Simulation summary

Compound  Space group  Case  Method  Remark  Magnetic moment per atom [μ_B/atom]  experiment
cubic Mn$_3$Ga  Fm$\bar{3}$m, #225  antiferromagnetic order between adjacent (110) planes  WC  -  0.0  Mn3Ga (cubic D0_3, Fm-3m): saturation moment per atom = 0.133 μB (film, 300 K, on V-buffered MgO, possible atomic disorder)
MnNBr  P$\bar{6}$m2, #187  at 1 GPa  LDA  not the ground state  1.3  -
AgCo$_3$InBi  P$\bar{6}$m2, #187  -  GGA-PBE  -  0.6  -
Rb$_2$Sb$_2$Fe$_2$O$_7$  P$\bar{3}$m1, #164  -  PBE+U  -  0.0  -
BiMnSnO$_5$  C2/m, #12  -  r²SCAN  -  0.2  -
LaV$_2$GeSi  Imma, #74  -  GGA-PBE  -  0.0  -
ErPtBi  F-43m  -  revPBE  -  0.9  -
Li$_2$NiW$_2$O$_8$  P$\bar{1}$, #2  -  r²SCAN  -  0.0  -
Mn2ZnCuIn8  P422  -  PW91  -  0.0  -
Fe2PdMn  P3m1  -  rVV10  not the ground state; doubtful: the cell isn't fully relaxed  0.4  -
VSe$_2$ (vanadium(IV) selenide)  -  ultrathin sheet  GGA-PBEsol  -  0.1  -
ScFeGe  P$\bar{6}$2m, #189  +1% isotropic strain within the (10$\bar{1}$0) plane  GGA-PBEsol  -  0.6  -
HMnO$_2$  P2$_1$/c, #14  uniaxial strain ∥ [100]: +3%  LDA  -  0.5  -
K2Ni2Si2O7  P-31m  -  r²SCAN  -  0.0  -
Ir$_3$Co$_3$Al$_2$  P$\bar{6}$m2, #187  -  r²SCAN  -  0.9  -
Hf3VS8  P-3m1  +1% biaxial strain in the (0001) plane  rVV10  -  0.1  -
Hf4CrN5  I4/m  -  GGA-PBEsol  -  0.2  -
MoReTe4  P-6m2  -  PW91  -  0.1  -
rutile nickelous fluoride  -  -  HSE  not the ground state  0.7  -
Li$_2$FeO$_3$  Cmc2$_1$, #36  biaxially strained by +2% in the (100) plane, cell otherwise fixed  PBEsol0  -  0.0  -
Cd2FeClBr5  P3m1  -  r2SCAN+rVV10  -  0.4  -
MoVS4  P-3m1  -  GGA-PBE  -  0.1  -
LiNiMo$_2$O$_8$  C2/c, #15  -  PBE+U  -  0.2  -
RbMnSb  P4/nmm, #129  +1.5% isotropic strain within the (001) plane  GGA-PBEsol  -  0.0  -